| Compound | Symmetry | System | Theory | Remark | Result |
|---|---|---|---|---|---|
| zincite (ZnO) | - | Mn substituting for Zn, defect conc. 1E20/cm³, zero charge, 5 unpaired e⁻, directional avg. | PBEsol (partly with r2SCAN force constants) + T-matrix and Boltzmann transport | the same calculation in r2SCAN missed its lab check; leaves out scattering by the defect's spin or reorientation | lattice thermal conductivity at 300 K with defect scattering from the mass difference only 46.0 W/mK; phonon thermal conductivity at 300 K with defect-induced force-constant changes but no mass difference 41.0 W/mK |
| beta-Ga2O3 | C2/m | K on Ga's site, charge +2, spin 2, on the Ga site with 4 O at a mean 1.84 Å, about C1 symmetry, nucleus: O with 2 Ga at 1.97 to 1.99 Å and 1 K at 2.23 Å, with the most spin | r2SCAN on HSE06 geometries | a lower, rearranged state exists; the ground state is unsure; in a test radical the isotropic part was over 25% off the all-electron value | ¹⁷O Fermi contact term -25.1 MHz; anisotropic ¹⁷O hyperfine coupling constant b (A∥ = a + 2b) -31.3 MHz |
| near-interface V_O–H defect in the Al2SiO5/GaN(0001) stack | - | N-face (000-1) GaN/a-Al2SiO5 interface 2, 1.1 Å into the Al2SiO5 | HSE | one site in one model; a lower structure may be missing; the passivant doesn't stay bonded at the defect; includes a wider rearrangement of the stack; its depth differs with its charge; not checked against measurements | binding energy (BE) relative to gas-phase atomic H (EF − E_VBM = 0 in GaN, positive means bound) 5.39 eV; H binding energy relative to the gas-phase atom (positive when bound, EF midway between the VBM and CBM of GaN) 3.79 eV |
| fluorinated monoclinic HfO2(001), with 7.6 bridging F per nm² | - | Cl atom (bonded to Ti; Cl-Ti 2.19 Å) of intact adsorbed TiCl4, coverage 0.95 per nm² | r2SCAN+rVV10 | one of several forms of this termination; the surface is metastable, as it has a lower form | perpendicular height above the outermost heavy atom of the adsorbate-free substrate 3.0 Å |
| amorphous Ga-Zn oxide (Ga:Zn = 1:1) | - | Zn atom (bonded to 4 O; 2.85 Å from the defect) at interstitial H (charge -1; as H on metal; nearest metals Ga at 1.5 Å, Zn at 2.8 Å, Zn at 2.9 Å, Ga at 3.1 Å and Ga at 3.2 Å) | r²SCAN | not checked against measurements; a learned potential made the glass; usually not the lowest form at this charge; without the cell's charged background, about 0.2 eV higher per unit of positive charge; with the core hole its sign may differ | initial-state chemical shift of the Zn 1s binding energy from its mean in the defect-free film -0.13 eV; initial-state zinc 1s core-electron binding energy minus that of the same atom without the defect -0.11 eV |
| wz-AlN:Sr,Ge with 12.5% Sr and 12.5% Ge as percentages of all cation sites | - | 0 GPa, one Al36Sr6Ge6N48 quasirandom supercell, lowest of the unconstrained ferroelectric switching paths found, 48 formula units | LDA | not checked against measurements | polarisation switching barrier 67.2 meV per formula unit |
| MgO | Fm-3m | Os on Mg's site, net spin 3 μB at charge +3 and 2 μB at charge +2 | r²SCAN | such values missed their lab check | lattice relaxation energy in charge state +3, starting from the relaxed structure of charge state +2 1.05 eV; Huang–Rhys factor S for relaxation in charge state +3 from the geometry of charge state +2 13; effective phonon energy ħΩ in charge state +3, along the +3/+2 configuration coordinate 74 meV; lattice relaxation energy in charge state +2, starting from the relaxed structure of charge state +3 1.07 eV; Huang–Rhys factor S for relaxation in charge state +2 from the geometry of charge state +3 14; effective phonon energy ħΩ in charge state +2, along the +3/+2 configuration coordinate 73 meV |
| antimony diffusing through bulk ruthenium | - | - | GGA-PBEsol | the same calculation in r2SCAN missed its lab check | migration energy of the Sb–vacancy pair on Ru sites 2.65 eV |